Simulation summary

| Crystal | Theory | Remark | Result |
|---|---|---|---|
| the reaction SiBr2Cl2* → SiBr2Cl* + Cl* on Mo/Si-terminated tetragonal MoSi2(110) | RPBE//rev-vdW-DF2 | the barrier may be too low, as DFT didn't follow the whole path | activation barrier from the adsorbed reactant 0.34 eV; energy of the transition state relative to the gas-phase reactant -0.42 eV |
| H interstitial in amorphous InGaZnO₄ (cooling rate 3 K/ps) | DFT (r2SCAN) | a learned potential made the glass; probably too shallow; leaves out levels buried in the valence band | standard deviation over sites of the filled Kohn-Sham level of H (charge -1) 0.18 eV |